[r2SCAN+rVV10] monoclinic GeSn₂S₃Se₃ (#8): mean spacing of the layers = 6.063 Å
[PBE+D3(BJ)] monoclinic ordered ZrSe₁.₅S₀.₅ (#8): mean spacing of the layers = 5.980 Å